Relaxed structures from a DFT study of the reaction O-SiH3* + H2O → O-SiH2(OH)* + H2 (co-reactant's ligand exchange; following O-H* + SiH3(NiPr2) → O-SiH3* + HNiPr2; the grafted Si is bonded to two O of the surface) on hydroxylated monoclinic HfO2(-111), with 2.3 terminal OH and 2.3 bridging OH per nm²

They can include metastable forms, forms that only their symmetry keeps from distorting, and reference structures, such as a clean host or a free molecule. Many lattices were held, and may come from another functional. Learned potentials proposed many of the starting structures, and made any amorphous part.

A slab (16 H, 36 Hf, 79 O and 1 Si atoms), relaxed in r2SCAN+rVV10 with the first 45 atoms held:
132
Lattice="11.8704 0 0 -4.9449 11.0328 0 0 0 25" pbc="T T F"
H 5.751 0.775 6.004
H 0.148 4.439 6
H 6.411 8.122 6.001
O 6.536 0.742 6.556
O 0.933 4.409 6.553
O 7.196 8.091 6.554
H 7.313 2.317 6.789
H 1.708 5.995 6.787
H -3.897 9.674 6.787
O 7.827 3.063 7.194
O 2.221 6.74 7.193
O -3.384 10.418 7.194
O 10.59 0.437 7.717
O 4.985 4.115 7.717
O -0.62 7.793 7.717
O 4.18 0.523 7.891
O -1.425 4.201 7.891
O 4.84 7.878 7.891
O 1.743 1.992 8.309
Hf 9.5 2.307 8.263
O 8.008 5.67 8.308
Hf 3.895 5.984 8.263
O 2.403 9.348 8.307
Hf -1.71 9.662 8.263
Hf 6.26 0.164 8.485
O 8.253 0.694 8.528
Hf 3.756 2.563 8.468
Hf 0.655 3.841 8.484
O 2.648 4.372 8.528
Hf -1.849 6.241 8.467
Hf 6.92 7.519 8.484
O -2.957 8.05 8.527
Hf 4.416 9.918 8.467
Hf 0.508 0.409 8.787
Hf 6.774 4.087 8.787
Hf 1.168 7.764 8.787
O 5.817 2.116 9.188
O 0.213 5.793 9.187
O 6.478 9.47 9.187
O -0.556 2.245 9.378
O 5.71 5.923 9.378
O 0.104 9.6 9.378
O 8.502 3.201 9.728
O 2.897 6.879 9.728
O -2.708 10.556 9.728
O 3.7 2.76 10.43
O -1.908 6.45 10.437
O 4.362 10.121 10.435
O 6.606 0.149 10.792
O 1.005 3.823 10.777
O 7.282 7.511 10.795
O 0.208 0.29 10.942
O 6.478 3.981 10.937
O 0.862 7.663 10.947
Hf 5.492 1.978 11.288
Hf -0.115 5.659 11.293
Hf 6.152 9.333 11.288
Hf -0.269 2.273 11.531
Hf 5.998 5.964 11.538
O 4.22 0.417 11.616
O -1.381 4.082 11.599
O 4.885 7.771 11.601
Hf 0.383 9.646 11.61
O 9.621 1.673 11.668
Hf 8.515 3.492 11.744
O 4.023 5.37 11.668
Hf 2.9 7.179 11.743
O -1.589 9.035 11.708
Hf -2.685 10.849 11.76
Hf 8.354 0.113 11.979
Hf 2.756 3.808 11.96
Hf -2.833 7.457 12.009
O 1.774 1.791 12.344
O 2.425 9.156 12.35
O 8.035 5.474 12.361
O 7.232 1.946 12.503
O 1.631 5.638 12.486
O -3.977 9.305 12.527
O 4.562 3.028 12.82
O -1.068 6.639 12.85
O 5.198 10.34 12.848
O -0.291 2.515 13.558
O 5.993 6.247 13.573
O 0.381 9.94 13.639
O 8.801 3.488 13.886
O 3.206 7.198 13.903
O 2.427 3.694 14.031
O -2.389 10.881 13.979
O -3.147 7.34 14.125
O 3.084 11.025 14.085
Hf 1.464 1.69 14.483
Hf 7.74 5.358 14.493
Hf 2.088 9.021 14.481
O 0.006 5.014 14.739
Hf -3.681 9.329 14.742
O 5.611 1.452 14.765
Hf 7.594 1.945 14.763
Hf 4.495 3.268 14.775
Hf 1.998 5.596 14.789
O 6.255 8.77 14.798
Hf 5.115 10.572 14.807
Hf -1.089 6.762 14.855
O 0.208 0.107 14.972
Hf -1.267 3.418 15.037
O 6.519 3.799 14.983
Hf 4.991 7.152 15.034
O 0.911 7.397 14.986
Hf -0.598 10.979 15.254
O 9.643 1.558 15.426
O 4.067 5.274 15.411
O -1.372 8.871 15.354
O 3.238 1.795 15.475
O 9.516 5.218 15.541
O 3.91 9.011 15.556
O 0.419 2.688 16.086
O 6.7 6.4 16.095
O 1.142 9.976 16.105
H 0.942 3.445 16.477
H 7.252 7.094 16.512
H 1.707 10.604 16.587
O 1.719 4.954 16.704
O -3.547 8.74 16.699
O 7.345 1.459 16.771
H -1.846 10.484 16.793
H -1.558 7.226 16.943
Si -1.932 8.78 16.953
O 4.898 0.999 17.328
H 5.878 1.232 17.318
H 8.15 1.472 17.297
H 2.507 4.9 17.253
H 4.709 0.492 18.124
H -1.358 8.972 18.311

A slab (16 H, 36 Hf, 79 O and 1 Si atoms), relaxed in r2SCAN+rVV10 with the first 45 atoms held:
132
Lattice="11.8704 0 0 -4.9449 11.0328 0 0 0 25" pbc="T T F"
H 5.751 0.775 6.004
H 0.148 4.439 6
H 6.411 8.122 6.001
O 6.536 0.742 6.556
O 0.933 4.409 6.553
O 7.196 8.091 6.554
H 7.313 2.317 6.789
H 1.708 5.995 6.787
H -3.897 9.674 6.787
O 7.827 3.063 7.194
O 2.221 6.74 7.193
O -3.384 10.418 7.194
O 10.59 0.437 7.717
O 4.985 4.115 7.717
O -0.62 7.793 7.717
O 4.18 0.523 7.891
O -1.425 4.201 7.891
O 4.84 7.878 7.891
O 1.743 1.992 8.309
Hf 9.5 2.307 8.263
O 8.008 5.67 8.308
Hf 3.895 5.984 8.263
O 2.403 9.348 8.307
Hf -1.71 9.662 8.263
Hf 6.26 0.164 8.485
O 8.253 0.694 8.528
Hf 3.756 2.563 8.468
Hf 0.655 3.841 8.484
O 2.648 4.372 8.528
Hf -1.849 6.241 8.467
Hf 6.92 7.519 8.484
O -2.957 8.05 8.527
Hf 4.416 9.918 8.467
Hf 0.508 0.409 8.787
Hf 6.774 4.087 8.787
Hf 1.168 7.764 8.787
O 5.817 2.116 9.188
O 0.213 5.793 9.187
O 6.478 9.47 9.187
O -0.556 2.245 9.378
O 5.71 5.923 9.378
O 0.104 9.6 9.378
O 8.502 3.201 9.728
O 2.897 6.879 9.728
O -2.708 10.556 9.728
O 3.7 2.757 10.428
O -1.914 6.446 10.437
O 4.362 10.126 10.435
O 6.607 0.147 10.794
O 1.004 3.82 10.772
O 7.281 7.511 10.795
O 0.2 0.291 10.942
O 6.486 3.986 10.94
O 0.862 7.662 10.94
Hf 5.492 1.972 11.285
Hf -0.114 5.655 11.274
Hf 6.159 9.335 11.295
Hf -0.27 2.271 11.537
Hf 5.999 5.967 11.539
O 4.225 0.411 11.612
O -1.38 4.082 11.608
O 4.883 7.772 11.59
Hf 0.369 9.64 11.606
O 9.619 1.675 11.68
O 4.027 5.369 11.673
Hf 2.901 7.182 11.742
O -1.598 9.028 11.667
Hf 8.515 3.495 11.752
Hf -2.697 10.84 11.762
Hf 8.352 0.112 11.978
Hf 2.756 3.806 11.953
Hf -2.853 7.483 12.018
O 1.771 1.788 12.35
O 8.045 5.482 12.379
O 2.405 9.161 12.353
O 7.227 1.948 12.514
O 1.632 5.637 12.476
O -3.989 9.309 12.542
O 4.564 3.026 12.809
O -1.051 6.659 12.824
O 5.18 10.317 12.855
O -0.291 2.51 13.566
O 6.019 6.285 13.571
O 0.303 9.848 13.665
O 8.799 3.495 13.908
O 3.221 7.197 13.894
O -2.333 10.835 13.903
O 2.429 3.69 14.02
O -3.095 7.399 14.14
O 3.068 11.02 14.085
Hf 1.481 1.679 14.492
Hf 7.745 5.372 14.505
Hf 2.085 9.015 14.476
O 0.013 4.999 14.717
O 5.574 1.409 14.782
Hf 7.567 1.929 14.777
Hf 4.498 3.266 14.758
Hf 2.02 5.588 14.775
Hf -1.051 6.752 14.781
Hf 5.113 10.568 14.809
O 0.195 0.126 14.921
O 6.281 8.797 14.886
Hf -3.632 9.389 14.891
Hf -1.268 3.412 15.034
O 6.52 3.792 14.969
Hf 5.009 7.169 15.04
O 0.927 7.377 14.97
Hf -0.659 10.924 15.255
O 9.611 1.557 15.447
O 4.074 5.274 15.396
O 3.251 1.813 15.47
O -2.331 5.268 15.549
O 3.905 9.006 15.549
O -1.345 8.704 15.701
O 0.422 2.682 16.084
O 6.688 6.373 16.095
O 1.155 9.973 16.086
H -2.499 10.615 16.208
H 0.943 3.439 16.475
H 7.237 7.084 16.513
H 1.718 10.646 16.513
O 1.72 4.961 16.695
O 7.232 1.417 16.779
O -3.664 8.515 16.795
H 2.506 4.906 17.245
Si -2.096 8.506 17.185
H 5.67 1.076 17.331
H 8.011 1.443 17.344
O 4.724 0.747 17.391
H -1.653 7.146 17.627
H 4.704 0.093 18.1
H -1.652 9.475 18.212

A slab (16 H, 36 Hf, 79 O and 1 Si atoms), relaxed in r2SCAN+rVV10 with the first 45 atoms held:
132
Lattice="11.8704 0 0 -4.9449 11.0328 0 0 0 25" pbc="T T F"
H 5.751 0.775 6.004
H 0.148 4.439 6
H 6.411 8.122 6.001
O 6.536 0.742 6.556
O 0.933 4.409 6.553
O 7.196 8.091 6.554
H 7.313 2.317 6.789
H 1.708 5.995 6.787
H -3.897 9.674 6.787
O 7.827 3.063 7.194
O 2.221 6.74 7.193
O -3.384 10.418 7.194
O 10.59 0.437 7.717
O 4.985 4.115 7.717
O -0.62 7.793 7.717
O 4.18 0.523 7.891
O -1.425 4.201 7.891
O 4.84 7.878 7.891
O 1.743 1.992 8.309
Hf 9.5 2.307 8.263
O 8.008 5.67 8.308
Hf 3.895 5.984 8.263
O 2.403 9.348 8.307
Hf -1.71 9.662 8.263
Hf 6.26 0.164 8.485
O 8.253 0.694 8.528
Hf 3.756 2.563 8.468
Hf 0.655 3.841 8.484
O 2.648 4.372 8.528
Hf -1.849 6.241 8.467
Hf 6.92 7.519 8.484
O -2.957 8.05 8.527
Hf 4.416 9.918 8.467
Hf 0.508 0.409 8.787
Hf 6.774 4.087 8.787
Hf 1.168 7.764 8.787
O 5.817 2.116 9.188
O 0.213 5.793 9.187
O 6.478 9.47 9.187
O -0.556 2.245 9.378
O 5.71 5.923 9.378
O 0.104 9.6 9.378
O 8.502 3.201 9.728
O 2.897 6.879 9.728
O -2.708 10.556 9.728
O 3.7 2.76 10.429
O -1.912 6.446 10.438
O 4.359 10.125 10.434
O 6.605 0.141 10.792
O 1.007 3.822 10.773
O 7.281 7.512 10.795
O 0.201 0.292 10.942
O 6.484 3.988 10.94
O 0.864 7.662 10.94
Hf 5.492 1.971 11.286
Hf -0.113 5.654 11.275
Hf 6.157 9.335 11.294
Hf -0.268 2.273 11.536
Hf 5.998 5.967 11.538
O 4.227 0.41 11.616
O -1.38 4.084 11.605
O 4.88 7.772 11.588
Hf 0.37 9.638 11.605
O 9.623 1.676 11.685
O 4.025 5.371 11.678
Hf 2.899 7.186 11.748
O -1.599 9.028 11.665
Hf 8.514 3.495 11.753
Hf -2.698 10.84 11.76
Hf 8.35 0.113 11.976
Hf 2.758 3.805 11.957
Hf -2.851 7.482 12.018
O 1.776 1.788 12.349
O 8.045 5.483 12.378
O 2.396 9.163 12.368
O 7.228 1.948 12.5
O 1.633 5.636 12.484
O -3.989 9.31 12.544
O 4.562 3.022 12.814
O -1.044 6.663 12.826
O 5.175 10.313 12.848
O -0.27 2.533 13.561
O 6.019 6.289 13.568
O 0.289 9.833 13.671
O 8.798 3.499 13.907
O 3.214 7.203 13.9
O -2.332 10.841 13.893
O 2.434 3.683 14.031
O -3.088 7.404 14.138
O 3.066 11.021 14.077
Hf 1.482 1.681 14.491
Hf 7.742 5.371 14.504
Hf 2.078 9.035 14.504
O 0.018 5.009 14.722
O 5.564 1.406 14.77
Hf 7.567 1.927 14.786
Hf 4.5 3.26 14.767
Hf 2.022 5.594 14.776
Hf -1.047 6.758 14.784
Hf 5.106 10.571 14.801
O 0.188 0.131 14.889
O 6.275 8.798 14.88
Hf -3.645 9.389 14.88
Hf -1.267 3.416 15.026
O 6.517 3.79 14.966
Hf 5.005 7.17 15.037
O 0.929 7.39 14.999
Hf -0.662 10.92 15.23
O 9.649 1.558 15.409
O 4.073 5.274 15.394
O 3.248 1.808 15.518
O -2.33 5.273 15.54
O 3.904 9.009 15.556
O -1.356 8.709 15.742
O 0.425 2.684 16.087
O 6.679 6.367 16.09
O 1.157 10.061 16.102
H -2.594 10.614 16.18
H 0.946 3.446 16.469
H 7.228 7.086 16.501
H 1.685 10.816 16.476
O 7.331 1.357 16.732
O 1.723 4.965 16.698
O -3.701 8.473 16.777
H 8.156 1.332 17.226
H 2.511 4.929 17.248
Si -2.143 8.437 17.191
O 4.413 0.475 17.445
H -1.696 7.066 17.586
H 3.51 0.597 17.768
H -0.104 10.842 17.997
H -1.754 9.356 18.284

A slab (16 H, 36 Hf, 79 O and 1 Si atoms), relaxed in r2SCAN+rVV10 with the first 45 atoms held:
132
Lattice="11.8704 0 0 -4.9449 11.0328 0 0 0 25" pbc="T T F"
H 5.751 0.775 6.004
H 0.148 4.439 6
H 6.411 8.122 6.001
O 6.536 0.742 6.556
O 0.933 4.409 6.553
O 7.196 8.091 6.554
H 7.313 2.317 6.789
H 1.708 5.995 6.787
H -3.897 9.674 6.787
O 7.827 3.063 7.194
O 2.221 6.74 7.193
O -3.384 10.418 7.194
O 10.59 0.437 7.717
O 4.985 4.115 7.717
O -0.62 7.793 7.717
O 4.18 0.523 7.891
O -1.425 4.201 7.891
O 4.84 7.878 7.891
O 1.743 1.992 8.309
Hf 9.5 2.307 8.263
O 8.008 5.67 8.308
Hf 3.895 5.984 8.263
O 2.403 9.348 8.307
Hf -1.71 9.662 8.263
Hf 6.26 0.164 8.485
O 8.253 0.694 8.528
Hf 3.756 2.563 8.468
Hf 0.655 3.841 8.484
O 2.648 4.372 8.528
Hf -1.849 6.241 8.467
Hf 6.92 7.519 8.484
O -2.957 8.05 8.527
Hf 4.416 9.918 8.467
Hf 0.508 0.409 8.787
Hf 6.774 4.087 8.787
Hf 1.168 7.764 8.787
O 5.817 2.116 9.188
O 0.213 5.793 9.187
O 6.478 9.47 9.187
O -0.556 2.245 9.378
O 5.71 5.923 9.378
O 0.104 9.6 9.378
O 8.502 3.201 9.728
O 2.897 6.879 9.728
O -2.708 10.556 9.728
O 3.699 2.763 10.431
O -1.908 6.447 10.435
O 4.362 10.123 10.436
O 6.61 0.147 10.788
O 1.006 3.825 10.778
O 7.277 7.51 10.792
O 0.21 0.295 10.941
O 6.473 3.978 10.935
O 0.864 7.66 10.942
Hf 5.494 1.979 11.289
Hf -0.117 5.658 11.296
Hf 6.147 9.336 11.293
Hf -0.268 2.277 11.537
Hf 5.997 5.961 11.538
O 4.223 0.416 11.616
O -1.382 4.084 11.603
O 4.883 7.771 11.606
Hf 0.388 9.639 11.58
O 9.626 1.675 11.676
Hf 8.512 3.488 11.749
O 4.02 5.368 11.67
Hf 2.9 7.178 11.749
O -1.591 9.037 11.692
Hf -2.689 10.854 11.751
Hf 8.36 0.113 11.988
Hf 2.755 3.805 11.968
Hf -2.835 7.457 11.997
O 1.775 1.798 12.348
O 8.031 5.469 12.354
O 2.424 9.159 12.356
O 7.232 1.944 12.501
O 1.628 5.633 12.493
O -3.973 9.306 12.516
O 4.554 3.021 12.827
O -1.065 6.651 12.852
O 5.202 10.341 12.858
O -0.275 2.537 13.565
O 5.989 6.239 13.571
O 0.359 9.895 13.61
O 8.798 3.498 13.897
O 3.195 7.195 13.906
O -2.389 10.898 13.951
O 2.429 3.687 14.053
O -3.166 7.33 14.103
O 3.09 11.026 14.087
Hf 1.475 1.704 14.495
Hf 7.736 5.357 14.491
Hf 2.096 9.04 14.499
O -0.001 5.04 14.749
Hf -3.668 9.314 14.726
O 5.595 1.436 14.753
Hf 7.591 1.938 14.795
Hf 4.495 3.264 14.785
Hf 1.987 5.609 14.796
O 6.255 8.766 14.796
Hf 5.127 10.574 14.832
O 0.231 0.111 14.947
Hf -1.102 6.801 14.858
Hf -1.269 3.437 15.036
O 6.512 3.792 14.988
Hf 4.989 7.153 15.031
O 0.9 7.428 15.006
Hf -0.597 10.931 15.13
O 9.655 1.571 15.42
O 4.062 5.273 15.412
O -1.502 8.899 15.373
O 3.266 1.768 15.544
O 9.513 5.252 15.546
O 3.91 9 15.551
O 0.42 2.699 16.093
O 6.691 6.398 16.093
O 1.152 10.089 16.067
H 0.938 3.456 16.49
H 7.234 7.101 16.511
H 1.66 10.818 16.508
O 7.303 1.383 16.739
O 1.715 4.978 16.714
O -3.596 8.76 16.694
H -1.404 7.291 16.978
Si -2 8.757 17.089
O -1.451 10.455 17.081
H 6.074 10.249 17.228
H 8.089 1.377 17.293
H 2.501 4.95 17.267
H 5.474 10.679 17.377
H -1.472 10.956 17.901
H -1.906 8.703 18.583

A slab (16 H, 36 Hf, 79 O and 1 Si atoms), relaxed in r2SCAN+rVV10 with the first 45 atoms held:
132
Lattice="11.8704 0 0 -4.9449 11.0328 0 0 0 25" pbc="T T F"
H 5.751 0.775 6.004
H 0.148 4.439 6
H 6.411 8.122 6.001
O 6.536 0.742 6.556
O 0.933 4.409 6.553
O 7.196 8.091 6.554
H 7.313 2.317 6.789
H 1.708 5.995 6.787
H -3.897 9.674 6.787
O 7.827 3.063 7.194
O 2.221 6.74 7.193
O -3.384 10.418 7.194
O 10.59 0.437 7.717
O 4.985 4.115 7.717
O -0.62 7.793 7.717
O 4.18 0.523 7.891
O -1.425 4.201 7.891
O 4.84 7.878 7.891
O 1.743 1.992 8.309
Hf 9.5 2.307 8.263
O 8.008 5.67 8.308
Hf 3.895 5.984 8.263
O 2.403 9.348 8.307
Hf -1.71 9.662 8.263
Hf 6.26 0.164 8.485
O 8.253 0.694 8.528
Hf 3.756 2.563 8.468
Hf 0.655 3.841 8.484
O 2.648 4.372 8.528
Hf -1.849 6.241 8.467
Hf 6.92 7.519 8.484
O -2.957 8.05 8.527
Hf 4.416 9.918 8.467
Hf 0.508 0.409 8.787
Hf 6.774 4.087 8.787
Hf 1.168 7.764 8.787
O 5.817 2.116 9.188
O 0.213 5.793 9.187
O 6.478 9.47 9.187
O -0.556 2.245 9.378
O 5.71 5.923 9.378
O 0.104 9.6 9.378
O 8.502 3.201 9.728
O 2.897 6.879 9.728
O -2.708 10.556 9.728
O 3.7 2.773 10.435
O -1.903 6.462 10.44
O 4.368 10.134 10.432
O 6.606 0.152 10.789
O 1.014 3.829 10.789
O 7.285 7.51 10.786
O 0.208 0.293 10.943
O 6.478 3.985 10.94
O 0.864 7.655 10.945
Hf 5.477 1.99 11.31
Hf -0.115 5.659 11.3
Hf 6.155 9.33 11.287
Hf -0.263 2.281 11.533
Hf 6.001 5.969 11.533
O 4.215 0.413 11.62
O -1.382 4.086 11.583
O 4.878 7.772 11.57
Hf 0.391 9.64 11.566
O 9.628 1.673 11.68
Hf 8.517 3.493 11.739
O 4.03 5.37 11.698
Hf 2.902 7.177 11.744
O -1.587 9.036 11.697
Hf -2.698 10.843 11.755
Hf 8.356 0.11 11.974
Hf 2.773 3.796 11.997
Hf -2.835 7.468 12.015
O 2.436 9.157 12.341
O 1.771 1.793 12.351
O 8.04 5.482 12.352
O 7.237 1.949 12.498
O 1.632 5.633 12.509
O -3.982 9.295 12.518
O 4.545 2.996 12.86
O -1.078 6.636 12.868
O 5.191 10.312 12.859
O -0.287 2.546 13.56
O 6.034 6.345 13.554
O 0.397 9.908 13.585
O 8.821 3.506 13.873
O 3.2 7.218 13.9
O -2.415 10.871 13.947
O 8.027 0.002 14.082
O 2.429 3.681 14.082
O -3.151 7.357 14.162
Hf 1.461 1.699 14.485
Hf 7.754 5.376 14.468
Hf 2.096 9.039 14.488
Hf 7.599 1.965 14.732
O 5.619 1.445 14.765
O 0.003 5.031 14.768
Hf 1.992 5.611 14.795
Hf -3.685 9.334 14.797
Hf 5.114 10.583 14.814
O 0.192 0.13 14.927
Hf 4.486 3.273 14.885
O 6.522 3.818 14.875
Hf -1.095 6.778 14.878
O 6.267 8.778 14.896
Hf -1.267 3.43 15.045
Hf 4.978 7.171 15.016
O 0.916 7.419 15.017
Hf -0.599 10.957 15.069
O -1.342 8.898 15.322
O 9.62 1.566 15.431
O 4.052 5.312 15.396
O 3.235 1.718 15.517
O 9.51 5.218 15.551
O 3.899 9.026 15.555
O 0.416 2.69 16.094
O 6.612 6.295 16.1
O 1.136 10.088 16.07
H 0.938 3.447 16.486
H 1.633 10.754 16.575
O 1.732 4.953 16.714
H 6.377 5.608 16.737
O 7.252 1.709 16.78
O -3.382 9.15 16.769
H -1.618 7.301 16.919
H -1.32 10.564 16.873
Si -1.784 8.902 16.967
H 5.96 2.542 17.112
O 5.077 3.056 17.096
H 8.028 1.742 17.347
H 2.52 4.932 17.265
H 4.433 2.484 17.534
H -1.182 8.967 18.321

A slab (16 H, 36 Hf, 79 O and 1 Si atoms), relaxed in r2SCAN+rVV10 with the first 45 atoms held:
132
Lattice="11.8704 0 0 -4.9449 11.0328 0 0 0 25" pbc="T T F"
H 5.751 0.775 6.004
H 0.148 4.439 6
H 6.411 8.122 6.001
O 6.536 0.742 6.556
O 0.933 4.409 6.553
O 7.196 8.091 6.554
H 7.313 2.317 6.789
H 1.708 5.995 6.787
H -3.897 9.674 6.787
O 7.827 3.063 7.194
O 2.221 6.74 7.193
O -3.384 10.418 7.194
O 10.59 0.437 7.717
O 4.985 4.115 7.717
O -0.62 7.793 7.717
O 4.18 0.523 7.891
O -1.425 4.201 7.891
O 4.84 7.878 7.891
O 1.743 1.992 8.309
Hf 9.5 2.307 8.263
O 8.008 5.67 8.308
Hf 3.895 5.984 8.263
O 2.403 9.348 8.307
Hf -1.71 9.662 8.263
Hf 6.26 0.164 8.485
O 8.253 0.694 8.528
Hf 3.756 2.563 8.468
Hf 0.655 3.841 8.484
O 2.648 4.372 8.528
Hf -1.849 6.241 8.467
Hf 6.92 7.519 8.484
O -2.957 8.05 8.527
Hf 4.416 9.918 8.467
Hf 0.508 0.409 8.787
Hf 6.774 4.087 8.787
Hf 1.168 7.764 8.787
O 5.817 2.116 9.188
O 0.213 5.793 9.187
O 6.478 9.47 9.187
O -0.556 2.245 9.378
O 5.71 5.923 9.378
O 0.104 9.6 9.378
O 8.502 3.201 9.728
O 2.897 6.879 9.728
O -2.708 10.556 9.728
O 3.698 2.778 10.438
O -1.903 6.451 10.435
O 4.365 10.131 10.433
O 6.605 0.153 10.79
O 1.017 3.826 10.792
O 7.282 7.511 10.787
O 0.209 0.294 10.942
O 6.474 3.983 10.941
O 0.865 7.656 10.944
Hf 5.474 1.994 11.313
Hf -0.107 5.653 11.294
Hf 6.151 9.332 11.287
Hf -0.264 2.281 11.534
Hf 5.998 5.967 11.539
O 4.215 0.412 11.615
O -1.379 4.084 11.588
O 4.879 7.773 11.578
Hf 0.391 9.641 11.566
O 9.628 1.673 11.674
Hf 8.516 3.492 11.74
O 4.028 5.37 11.698
Hf 2.902 7.178 11.748
O -1.589 9.035 11.694
Hf -2.695 10.846 11.75
Hf 8.355 0.113 11.975
Hf 2.775 3.796 12.01
Hf -2.834 7.461 12
O 2.432 9.161 12.344
O 1.772 1.793 12.354
O 8.037 5.478 12.351
O 7.238 1.948 12.498
O 1.635 5.634 12.512
O -3.984 9.298 12.519
O -1.07 6.635 12.846
O 4.535 2.989 12.868
O 5.195 10.326 12.858
O -0.287 2.532 13.565
O 6.022 6.326 13.562
O 0.39 9.912 13.589
O 8.829 3.499 13.873
O 3.198 7.239 13.907
O -2.413 10.869 13.94
O 8.028 0 14.086
O 2.413 3.677 14.107
O -3.145 7.353 14.128
Hf 1.469 1.692 14.483
Hf 7.743 5.371 14.473
Hf 2.098 9.045 14.491
Hf 7.594 1.963 14.738
O 5.618 1.431 14.763
O 0.003 5.03 14.772
Hf 2.01 5.624 14.806
Hf -1.093 6.776 14.846
Hf -3.683 9.326 14.756
Hf 5.117 10.587 14.816
Hf 4.489 3.273 14.904
O 6.523 3.812 14.86
O 6.262 8.788 14.865
O 0.207 0.123 14.962
Hf -1.272 3.433 15.035
Hf 4.986 7.164 15.036
O 0.908 7.425 15
Hf -0.602 10.95 15.078
O 4.076 5.3 15.328
O -1.374 8.89 15.312
O 9.627 1.569 15.436
O 3.233 1.704 15.521
O 9.508 5.232 15.544
O 3.906 9.031 15.564
O 0.424 2.696 16.105
O 6.69 6.375 16.092
O 1.109 10.081 16.091
H 0.972 3.417 16.489
H 7.228 7.023 16.578
H 1.614 10.761 16.573
O -3.441 8.914 16.734
O 7.253 1.661 16.775
O 1.836 5.159 16.769
H -1.481 7.27 16.914
H -1.458 10.52 16.864
Si -1.82 8.853 16.958
H 5.947 2.535 17.128
O 5.085 3.064 17.082
H 8.033 1.699 17.338
H 1.092 5.477 17.289
H 4.428 2.586 17.602
H -1.295 8.941 18.344

A slab (16 H, 36 Hf, 79 O and 1 Si atoms), relaxed in r2SCAN+rVV10 with the first 45 atoms held:
132
Lattice="11.8704 0 0 -4.9449 11.0328 0 0 0 25" pbc="T T F"
H 5.751 0.775 6.004
H 0.148 4.439 6
H 6.411 8.122 6.001
O 6.536 0.742 6.556
O 0.933 4.409 6.553
O 7.196 8.091 6.554
H 7.313 2.317 6.789
H 1.708 5.995 6.787
H -3.897 9.674 6.787
O 7.827 3.063 7.194
O 2.221 6.74 7.193
O -3.384 10.418 7.194
O 10.59 0.437 7.717
O 4.985 4.115 7.717
O -0.62 7.793 7.717
O 4.18 0.523 7.891
O -1.425 4.201 7.891
O 4.84 7.878 7.891
O 1.743 1.992 8.309
Hf 9.5 2.307 8.263
O 8.008 5.67 8.308
Hf 3.895 5.984 8.263
O 2.403 9.348 8.307
Hf -1.71 9.662 8.263
Hf 6.26 0.164 8.485
O 8.253 0.694 8.528
Hf 3.756 2.563 8.468
Hf 0.655 3.841 8.484
O 2.648 4.372 8.528
Hf -1.849 6.241 8.467
Hf 6.92 7.519 8.484
O -2.957 8.05 8.527
Hf 4.416 9.918 8.467
Hf 0.508 0.409 8.787
Hf 6.774 4.087 8.787
Hf 1.168 7.764 8.787
O 5.817 2.116 9.188
O 0.213 5.793 9.187
O 6.478 9.47 9.187
O -0.556 2.245 9.378
O 5.71 5.923 9.378
O 0.104 9.6 9.378
O 8.502 3.201 9.728
O 2.897 6.879 9.728
O -2.708 10.556 9.728
O 3.699 2.774 10.434
O -1.901 6.458 10.436
O 4.365 10.132 10.434
O 6.607 0.149 10.79
O 1.015 3.828 10.789
O 7.282 7.513 10.787
O 0.208 0.293 10.943
O 6.475 3.983 10.94
O 0.865 7.658 10.945
Hf 5.477 1.991 11.309
Hf -0.111 5.656 11.297
Hf 6.151 9.332 11.287
Hf -0.264 2.282 11.534
Hf 5.999 5.968 11.536
O 4.214 0.412 11.611
O -1.381 4.084 11.582
O 4.878 7.773 11.576
Hf 0.39 9.643 11.571
O 9.628 1.671 11.676
Hf 8.516 3.49 11.741
O 4.03 5.37 11.698
Hf 2.901 7.178 11.747
O -1.589 9.038 11.7
Hf -2.696 10.849 11.753
Hf 8.354 0.112 11.978
Hf 2.775 3.795 11.997
Hf -2.832 7.465 12.004
O 8.04 5.481 12.344
O 1.771 1.795 12.353
O 2.43 9.158 12.351
O 7.236 1.945 12.498
O 1.634 5.634 12.509
O -3.985 9.299 12.522
O 4.536 2.981 12.858
O -1.073 6.636 12.855
O 5.191 10.318 12.862
O -0.285 2.542 13.562
O 6.024 6.335 13.56
O 0.393 9.928 13.595
O 8.838 3.501 13.87
O 3.202 7.225 13.904
O -2.412 10.872 13.944
O 8.024 0.006 14.09
O 2.433 3.688 14.086
O -3.149 7.353 14.135
Hf 1.463 1.7 14.491
Hf 7.755 5.372 14.457
Hf 2.093 9.046 14.494
Hf 7.598 1.972 14.74
O 5.616 1.453 14.809
O 6.517 3.828 14.788
O 0.008 5.032 14.762
Hf 1.997 5.615 14.8
Hf -3.68 9.33 14.761
Hf 5.116 10.59 14.818
O 0.205 0.124 14.949
Hf 4.477 3.269 14.887
Hf -1.09 6.775 14.863
O 6.264 8.787 14.889
Hf -1.264 3.431 15.047
Hf 4.983 7.173 15.023
O 0.915 7.424 15.011
Hf -0.609 10.958 15.093
O -1.369 8.891 15.313
O 9.626 1.566 15.432
O 4.067 5.322 15.407
O 3.237 1.715 15.51
O 9.51 5.228 15.544
O 3.901 9.03 15.56
O 0.419 2.693 16.093
O 6.668 6.334 16.114
O 1.11 10.083 16.094
H 0.942 3.45 16.487
H 7.211 6.99 16.584
H 1.607 10.747 16.602
O 1.731 4.95 16.71
O -3.443 8.929 16.737
O 7.265 1.761 16.782
H -1.527 7.271 16.911
H -1.47 10.526 16.858
Si -1.822 8.853 16.958
H 5.949 2.674 17.128
O 5.144 3.283 17.068
H 5.503 4.175 17.187
H 8.044 1.773 17.347
H 2.509 4.874 17.27
H -1.276 8.945 18.333
